crystal & space group & theory & volume [Å³ per atom] \\
\hline
Hg$_6$TiV$_2$S$_6$ & No. 148 & r²SCAN & 22.7 \\
Sr$_4$CoFeN$_4$ & No. 62 & r²SCAN & 18.1 \\